Computed values

IrGaO4 (I41md), C substituting for O (next to 2 Ga and 1 Ir), 12.5% C by r²SCAN => unit-cell edge length c 6.210 Å, per-atom volume change ΔV/V<sub>0</sub> 4.711 %